Calculated properties

PBEsol predicts that monoclinic Zr₆CN₅ in P2/m (+3.6% uniaxial strain parallel to [100]) has a cell volume per atom of 12.2 Å³ per atom.
AM05 predicts that cubic Ag₂Li in Fd3̄m has a DOS near E_F (about ±0.2 eV) of 0.315 states/eV per atom.